First-principles data

SrMgAgZn2 (Imm2, orthorhombic) by r2SCAN => shear modulus of elasticity 18.0 GPa, elastic modulus (E) 48.1 GPa, Poisson coefficient 0.33, crystallographic density Dx 5.20 g cm⁻³, bulk modulus B 47.9 GPa, universal anisotropy factor AU 0.69
La6Sn2SbSe3 (C2/m, monoclinic) by r²SCAN+rVV10 => average volume per atom 32 Å³ per atom
Ca2AgAl6 (C2/m, monoclinic) by r2SCAN => average volume per atom 20 Å³ per atom
Tb6NiBr10 (P-1, triclinic) by r²SCAN+rVV10 => avg. Bader vol. (Tb) 18.0 Å³, avg. Bader vol. (Ni) 29.2 Å³, avg. Bader vol. (Br) 37.4 Å³
CaRh2GeSi (P4/nmm) by r2SCAN => avg. Bader vol. (Ca) 12.9 Å³, avg. Bader vol. (Rh) 21.2 Å³, avg. Bader vol. (Ge) 16.6 Å³, avg. Bader vol. (Si) 13.8 Å³
GdAl2Si2 (P-3m1, trigonal), 155Gd Mössbauer spectrum by r2SCAN => Gd Mössbauer isomer shift with respect to a source in SmPd3 0.57 mm/s, quadrupole coupling eQV_zz at the Gd site -0.57 mm/s, principal component of the electric field gradient at the gadolinium site -1.30 ×10²¹ V/m², electric field gradient asymmetry η at the gadolinium nucleus 0.00
SrCuAu (P-6m2, hexagonal) by r2SCAN => wavelength at the reflectance minimum 500 nm, reflectivity at the bottom of the spectral dip 43 %
CuZr6N4 (Cmcm) by r2SCAN => DOS at EF 0.32 per eV per atom
Y6BiSb2As3 (C2/m, monoclinic) by r²SCAN+rVV10 => L* value 66, a* (CIELAB colour) 2, CIELAB b* 0.00, CIELAB chroma 2
La2YScBi4 (P2/m, monoclinic) by r²SCAN+rVV10 => absorption cross section per particle volume (C_abs/V) for a small sphere immersed in water, 400 to 700 nm 12 μm²/μm³, absorption cross section per particle volume (C_abs/V) for a small sphere immersed in water, 700 to 1350 nm 4.4 μm²/μm³
rhombohedral YOCl by r²SCAN+rVV10 => ab-plane hole mass 3.6 m0, hole effective mass along c 1.8 m0
C8H16N4S2 (P-1, triclinic) by r²SCAN+rVV10 => ΔE_hull 175 meV atom⁻¹, crystal binding energy relative to isolated atoms 4.25 eV/atom, crystallographic density Dx 1.42 g cm⁻³
MgFe2NbO6 (P1, triclinic) by r²SCAN+U => separation of the two highest valence bands in the VBM spin channel 1.40 eV, energy separation between the spin-up and spin-down valence-band maxima 1.04 eV
SnV2Cl6 (C2/m, monoclinic) by r²SCAN+U+rVV10 => per-atom electron population of the occupied Sn(5s) states 2.0, VBM-referenced center of mass of the occupied Sn 5s partial DOS -5.53 eV, per-atom electron population of the occupied Sn(5p) states 1.3, per-atom electron population of the occupied V(3d) states 3.6, VBM-referenced center of mass of the occupied V 3d partial DOS -1.10 eV, per-atom electron population of the occupied Cl(3p) states 5.5
Sc5P2 (P-1, triclinic) by r2SCAN => second-order elastic constant C11 98.0 GPa, second-order elastic constant C12 68.6 GPa, second-order elastic constant C13 37.2 GPa, second-order elastic constant C22 157 GPa, second-order elastic constant C23 69.0 GPa, second-order elastic constant C33 129 GPa
La2AuO4 (I4/mmm, tetragonal) by r2SCAN => Au–O nearest-neighbor distance 2.09 Å, La–O nearest-neighbor distance 2.41 Å